{"compound": "Rh2IrSb", "space_group": "I4/mmm", "method": "DFT (LDA)", "density of states within about 0.2 eV of the Fermi level [states/eV per atom]": 1.354, "mean Fermi velocity [10⁵ m/s]": 2.436}